Q: What does r²SCAN give for fcc Rh(100) with one adsorbed Cl atom per cell (116 Å² surface cell)?
A: The mean Rh-Cl bond length between added atoms and the substrate is 2.52 Å.